Calculated properties

| Compound | Symmetry | Theory | Mean ε2 of the transitions between bands from 800 to 2500 nm | Mean absorption of a small sphere in water from 700 to 1350 nm [μm² per μm³] | Mean absorption of a small sphere in water from 400 to 700 nm [μm² per μm³] |
|---|---|---|---|---|---|
| DyAl2Ge2 (dysprosium aluminum germanide) | P-3m1, no. 164 | r2SCAN meta-GGA | 16.2 | 7.5 | 11.5 |